crystal  space group  theory  V/N [Å^3/atom]
monoclinic Bi4Cu8O4S7  P2/m, monoclinic  r²SCAN+rVV10  16.0
cubic CaSnF6  Fm-3m, cubic  DFT (r2SCAN)  18.7
FeGaV2O8  C2/m  r²SCAN+U  11.7
Ti3Ir2Au2C2  P-3m1  DFT (r2SCAN)  13.4
hexagonal La17ScZn18Si18  P-6m2, hexagonal  DFT (r2SCAN)  22.3
Nb4V12Au8C11  P3m1  DFT (r2SCAN)  12.3
monoclinic KThPa2O3N3  C2/m, monoclinic  r²SCAN+rVV10  16.7
tetragonal GaAlP2  P-4m2, tetragonal  hybrid DFT (HSE06)  20.5
rhombohedral Sc6MoO12  R-3, rhombohedral  DFT (r2SCAN)  11.3
La3YTe6  R3  r²SCAN+rVV10  39.5
Sc3Zr7C9  P1  DFT (r2SCAN)  13.8
monoclinic GdInGe30Te24Se8  Cm, monoclinic  r²SCAN+rVV10  26.7
Ru7RhGe12  P21212  DFT (r2SCAN)  15.2
Sc2W3N6  Cm  DFT (r2SCAN)  10.9
SmNiAsO  P4/nmm  DFT (r2SCAN)  16.2
trigonal Ni2In2Ga  P-3m1, trigonal  DFT (PBEsol)  15.9
monoclinic Cs3Li2GeAsP2  Cm, monoclinic  rev-vdW-DF2  27.8
tetragonal ZnAu2SiTe4  P-4, tetragonal  hybrid DFT (HSE06)  39.5
tetragonal Sc2Al2S2F7  I4/mmm, tetragonal  SCAN  14.0
orthorhombic NaTaNb12O33  Pmmm, orthorhombic  DFT (r2SCAN)  15.3
monoclinic LiCuAlBS4  Pc, monoclinic  DFT (r2SCAN)  16.8
Nb10ZnAl4  P2/m  DFT (r2SCAN)  17.0
monoclinic Y2MgNiO6  P21/m, monoclinic  r²SCAN+U  10.7
Ag4TiNb3O12  R3c  DFT (r2SCAN)  12.0